DFT results

PBE+D3 predicts that the point defect Te$_{Ga}$ (q = 0) (site 3 of 3) in a sheet of GaTe (36-atom simulation cell) (remark: doubtful) has a calculated widest DOS gap near the Fermi level E$_F$ of 0.364 eV.
PW91 predicts that the point defect Sr$_{Lu}$ in NaLuS$_2$ (space group R$\bar{3}$m, #166) (1/7 substitution) has a calculated widest DOS gap near the Fermi level E$_F$ of 2.417 eV and a calculated HOMO-LUMO energy gap ΔE$_{HL}$ of 0.000 eV.